Calculated properties

* amorphous In2O3, In atom (bonded to 5 O; 2.76 Å from the defect) at interstitial H (charge -1; as H on metal; nearest metals In at 1.9 Å, In at 2.8 Å, In at 2.8 Å, In at 3.1 Å and In at 3.5 Å): LAK on r2SCAN geometries (remark: such values missed their lab check, which had only other elements; a learned potential made the glass; usually not the lowest form at this charge) C_Q (e²qQ/h) of ¹¹⁵In 264 MHz
* In-Ga-Zn oxide (amorphous, 3:2:1 metal atomic ratio), In atom (bonded to 4 O; to 6 O without the defect; 3.55 Å from the defect) at an O vacancy (charge +2; the missing O was bonded to 1 In and 2 Ga; nearest metals Ga at 1.9 Å, Ga at 2.1 Å, In at 2.1 Å, In at 3.3 Å and Ga at 3.5 Å): LAK on r2SCAN geometries (remark: such values missed their lab check, which had only other elements; a learned potential made the glass; includes a lasting rearrangement of the glass; the sign means little, as η is near 1) C_Q (e²qQ/h) of ¹¹⁵In -342 MHz
* In-Ga-Zn oxide (amorphous, 10:1:1 metal atomic ratio), In atom (bonded to 5 O at 2.07 to 2.28 Å), non-defective cell, melt-quench realization 5: r2SCAN meta-GGA (remark: such values missed their lab check, which had only other elements; a learned potential made the glass) C_Q (e²qQ/h) of ¹¹⁵In 267 MHz, asymmetry ηQ of the quadrupole coupling tensor 0.02
* amorphous In-Ga-Zn oxide (In:Ga:Zn = 2:3:1), In atom (bonded to 6 O at 2.08 to 2.40 Å), defect-free, quenched sample 7: r2SCAN meta-GGA (remark: such values missed their lab check, which had only other elements; a learned potential made the glass) C_Q (e²qQ/h) of ¹¹⁵In 190 MHz, asymmetry ηQ of the quadrupole coupling tensor 0.80
* amorphous indium gallium oxide with an atomic In:Ga ratio of 3:1, In atom (bonded to 5 O at 2.07 to 2.26 Å) (the lower in coupling of 2 such), non-defective cell, melt-quench realization 8: HSE06 on r2SCAN geometries (remark: such values missed their lab check, which had only other elements; a learned potential made the glass) C_Q (e²qQ/h) of ¹¹⁵In -210 MHz
* amorphous In-Zn oxide (In:Zn = 1:2), In atom (bonded to 5 O; 3.41 Å from the defect) at interstitial H (charge -1; as H on metal; nearest metals Zn at 1.6 Å, In at 1.8 Å, Zn at 2.3 Å, Zn at 3.3 Å and In at 3.4 Å): r2SCAN meta-GGA (remark: such values missed their lab check, which had only other elements; a learned potential made the glass; usually not the lowest form at this charge; the sign means little, as η is near 1) C_Q (e²qQ/h) of ¹¹⁵In -222 MHz, asymmetry ηQ of the quadrupole coupling tensor 0.92
* amorphous indium gallium oxide with an atomic In:Ga ratio of 1:2, In atom (bonded to 6 O; to 5 O without the defect; 3.08 Å from the defect) at interstitial H (charge -1; as a hydroxyl; nearest metals Ga at 2.3 Å, Ga at 2.5 Å, In at 2.5 Å, Ga at 2.9 Å and In at 3.0 Å): r2SCAN meta-GGA (remark: such values missed their lab check, which had only other elements; a learned potential made the glass; metals trap two of the electrons, and in HSE06 such forms are almost never as stable as charge +1; includes a lasting rearrangement of the glass) C_Q (e²qQ/h) of ¹¹⁵In -277 MHz, asymmetry ηQ of the quadrupole coupling tensor 0.21
* amorphous indium zinc oxide with an atomic In:Zn ratio of 2:1, In atom (bonded to 5 O at 2.05 to 2.32 Å), non-defective cell, melt-quench realization 4: r2SCAN meta-GGA (remark: such values missed their lab check, which had only other elements; a learned potential made the glass) C_Q (e²qQ/h) of ¹¹⁵In 321 MHz, asymmetry ηQ of the quadrupole coupling tensor 0.68
* amorphous indium gallium oxide with an atomic In:Ga ratio of 2:1, In atom (bonded to 5 O; to 6 O without the defect; 3.45 Å from the defect) at an O vacancy holding one H (charge -1; as H on metal; the missing O was bonded to 2 In and 1 Ga; nearest metals Ga at 1.8 Å, In at 2.0 Å, In at 2.4 Å, In at 3.4 Å and In at 3.5 Å): HSE06 on r2SCAN geometries (remark: such values missed their lab check, which had only other elements; a learned potential made the glass; it may ionize in a larger cell; metals trap two of the electrons, and in HSE06 such forms are almost never as stable as charge +1; includes a lasting rearrangement of the glass) C_Q (e²qQ/h) of ¹¹⁵In -175 MHz
* amorphous InGaZnO4 cooled from the melt at 270 K/ps, In atom (bonded to 6 O; 2.57 Å from the defect) at an O vacancy with one H 4.0 Å away (charge -1; as H on metal; the missing O was bonded to 2 In and 1 Ga; the metals nearest to the vacant site are Zn at 1.7 Å, In at 2.0 Å, In at 2.5 Å, Zn at 3.0 Å and Ga at 3.5 Å): LAK on r2SCAN geometries (remark: such values missed their lab check, which had only other elements; a learned potential made the glass; it may ionize in a larger cell; metals trap two of the electrons, and in HSE06 such forms are almost never as stable as charge +1; the sign means little, as η is near 1) C_Q (e²qQ/h) of ¹¹⁵In -304 MHz
* amorphous indium gallium oxide with an atomic In:Ga ratio of 1:1, In atom (bonded to 6 O at 2.03 to 2.30 Å), non-defective cell, melt-quench realization 6: r2SCAN meta-GGA (remark: such values missed their lab check, which had only other elements; a learned potential made the glass) C_Q (e²qQ/h) of ¹¹⁵In -241 MHz, asymmetry ηQ of the quadrupole coupling tensor 0.57
* amorphous indium zinc oxide with an atomic In:Zn ratio of 1:5, In atom (bonded to 4 O and 1 H; to 5 O without the defect; 1.82 Å from the defect) at an O vacancy holding one H (charge -1; as H on metal; the missing O was bonded to 1 In and 3 Zn; nearest metals Zn at 1.7 Å, Zn at 1.9 Å, In at 2.1 Å, Zn at 2.6 Å and Zn at 2.9 Å): LAK on r2SCAN geometries (remark: such values missed their lab check, which had only other elements; a learned potential made the glass; it may ionize in a larger cell; metals trap two of the electrons, and in HSE06 such forms are almost never as stable as charge +1) C_Q (e²qQ/h) of ¹¹⁵In -320 MHz
* amorphous In-Ga-Zn oxide (In:Ga:Zn = 2:1:3), In atom (bonded to 6 O; 3.75 Å from the defect) at an O vacancy holding one H (charge -1; as H on metal; the missing O was bonded to 2 In and 2 Zn; nearest metals In at 2.2 Å, In at 2.3 Å, Zn at 2.4 Å, Ga at 2.9 Å and Zn at 3.0 Å): HSE06 on r2SCAN geometries (remark: such values missed their lab check, which had only other elements; a learned potential made the glass; it may ionize in a larger cell; metals trap two of the electrons, and in HSE06 such forms are almost never as stable as charge +1; the sign means little, as η is near 1) C_Q (e²qQ/h) of ¹¹⁵In -222 MHz
* In-Ga-Zn oxide (amorphous, 1:1:4 metal atomic ratio), In atom (with a share of the trapped electrons; neighbours O at 2.04, 2.10 and 2.16 Å; nearest metal In at 2.77 Å; 2.69 Å from the defect) at interstitial H (charge -1; as a hydroxyl; nearest metals Zn at 2.5 Å, Zn at 2.5 Å, In at 2.7 Å, Zn at 2.7 Å and Zn at 2.8 Å): LAK on r2SCAN geometries (remark: such values missed their lab check, which had only other elements; a learned potential made the glass; metals trap two of the electrons, and in HSE06 such forms are almost never as stable as charge +1; includes a lasting rearrangement of the glass) C_Q (e²qQ/h) of ¹¹⁵In -295 MHz, asymmetry ηQ of the quadrupole coupling tensor 0.76
* amorphous indium zinc oxide with an atomic In:Zn ratio of 5:1, In atom (neighbours O at 2.15, 2.18, 2.19 and 2.19 Å; H at 1.84 Å; nearest metal Zn at 2.86 Å; 1.84 Å from the defect) at an O vacancy holding one H (charge -1; as H on metal; the missing O was bonded to 4 In; nearest metals In at 1.7 Å, In at 2.4 Å, In at 2.4 Å, In at 2.8 Å and Zn at 3.4 Å): LAK on r2SCAN geometries (remark: such values missed their lab check, which had only other elements; a learned potential made the glass; metals trap two of the electrons, and in HSE06 such forms are almost never as stable as charge +1) C_Q (e²qQ/h) of ¹¹⁵In 296 MHz, asymmetry ηQ of the quadrupole coupling tensor 0.39
* In-Ga-Zn oxide (amorphous, 2:1:2 metal atomic ratio), In atom (with a share of the trapped electrons; neighbours O at 2.10, 2.24, 2.28 and 2.46 Å; nearest metal Ga at 2.62 Å; 2.2 Å from the defect) at an O vacancy holding one H (charge -1; as H on metal; the missing O was bonded to 3 In and 1 Ga; nearest metals Ga at 1.8 Å, In at 2.2 Å, In at 2.4 Å, In at 2.5 Å and Ga at 3.4 Å): LAK on r2SCAN geometries (remark: such values missed their lab check, which had only other elements; a learned potential made the glass; it may ionize in a larger cell; metals trap two of the electrons, and in HSE06 such forms are almost never as stable as charge +1) C_Q (e²qQ/h) of ¹¹⁵In -418 MHz, asymmetry ηQ of the quadrupole coupling tensor 0.31
* In-Ga-Zn oxide (amorphous, 1:1:2 metal atomic ratio), In atom (bonded to 6 O; 3.65 Å from the defect) at an O vacancy holding one H (charge -1; as H on metal; the missing O was bonded to 1 In, 1 Ga and 2 Zn; nearest metals In at 1.7 Å, Zn at 2.1 Å, Zn at 2.2 Å, Ga at 2.6 Å and Ga at 3.5 Å): r2SCAN meta-GGA (remark: such values missed their lab check, which had only other elements; a learned potential made the glass; metals trap two of the electrons, and in HSE06 such forms are almost never as stable as charge +1) C_Q (e²qQ/h) of ¹¹⁵In 178 MHz, asymmetry ηQ of the quadrupole coupling tensor 0.65
* amorphous indium zinc oxide with an atomic In:Zn ratio of 1:1, In atom (bonded to 5 O; 3.80 Å from the defect) at an O vacancy (charge +2; the missing O was bonded to 1 In and 3 Zn; nearest metals In at 1.9 Å, Zn at 2.2 Å, Zn at 2.6 Å, Zn at 3.0 Å and Zn at 3.3 Å): HSE06 on r2SCAN geometries (remark: such values missed their lab check, which had only other elements; a learned potential made the glass; includes a lasting rearrangement of the glass; the sign means little, as η is near 1) C_Q (e²qQ/h) of ¹¹⁵In -249 MHz
* In-Ga-Zn oxide (amorphous, 4:1:1 metal atomic ratio), In atom (bonded to 5 O at 2.01 to 2.19 Å), non-defective cell, melt-quench realization 7: r2SCAN meta-GGA (remark: such values missed their lab check, which had only other elements; a learned potential made the glass) C_Q (e²qQ/h) of ¹¹⁵In 291 MHz, asymmetry ηQ of the quadrupole coupling tensor 0.87
* amorphous In-Ga-Zn oxide (In:Ga:Zn = 3:1:1), In atom (bonded to 6 O at 2.09 to 2.37 Å) (the lower in coupling of 2 such), defect-free, quenched sample 6: r2SCAN meta-GGA (remark: such values missed their lab check, which had only other elements; a learned potential made the glass) C_Q (e²qQ/h) of ¹¹⁵In 192 MHz, asymmetry ηQ of the quadrupole coupling tensor 0.57
* In-Ga-Zn oxide (amorphous, 1:4:1 metal atomic ratio), In atom (neighbours O at 2.12, 2.13, 2.16 and 2.27 Å; H at 1.77 Å; nearest metal Ga at 3.17 Å; 1.77 Å from the defect) at an O vacancy holding two H (charge 0; as two H on metals; the missing O was bonded to 1 In, 1 Ga and 1 Zn; nearest metals Ga at 1.7 Å, Zn at 2.1 Å, In at 2.3 Å, Ga at 3.3 Å and Ga at 3.7 Å): LAK on r2SCAN geometries (remark: such values missed their lab check, which had only other elements; a learned potential made the glass) C_Q (e²qQ/h) of ¹¹⁵In 319 MHz, asymmetry ηQ of the quadrupole coupling tensor 0.69
* In-Ga-Zn oxide (amorphous, 5:1:3 metal atomic ratio), In atom (bonded to 5 O and 1 H; to 6 O without the defect; 1.89 Å from the defect) at interstitial H (charge -1; as H on metal; nearest metals Zn at 1.7 Å, In at 1.9 Å, Zn at 2.6 Å, In at 3.2 Å and In at 3.3 Å): HSE06 on r2SCAN geometries (remark: such values missed their lab check, which had only other elements; a learned potential made the glass; usually not the lowest form at this charge; includes a lasting rearrangement of the glass) C_Q (e²qQ/h) of ¹¹⁵In 188 MHz
* amorphous In-Ga-Zn oxide (In:Ga:Zn = 1:2:1), In atom (bonded to 4 O; to 6 O without the defect; 3.38 Å from the defect) at an O vacancy holding one H (charge +1; as H on metal; the missing O was bonded to 1 In and 2 Ga; nearest metals Ga at 1.8 Å, Ga at 2.2 Å, In at 3.3 Å, In at 3.4 Å and Ga at 3.5 Å): HSE06 on r2SCAN geometries (remark: such values missed their lab check, which had only other elements; a learned potential made the glass) C_Q (e²qQ/h) of ¹¹⁵In -311 MHz
* amorphous indium zinc oxide with an atomic In:Zn ratio of 1:3, In atom (bonded to 5 O; 2.94 Å from the defect) at an O vacancy holding one H (charge -1; as H on metal; the missing O was bonded to 1 In and 3 Zn; nearest metals In at 1.5 Å, Zn at 1.8 Å, Zn at 1.9 Å, Zn at 2.2 Å and In at 3.3 Å): r2SCAN meta-GGA (remark: such values missed their lab check, which had only other elements; a learned potential made the glass; it may ionize in a larger cell; metals trap two of the electrons, and in HSE06 such forms are almost never as stable as charge +1) C_Q (e²qQ/h) of ¹¹⁵In -218 MHz, asymmetry ηQ of the quadrupole coupling tensor 0.53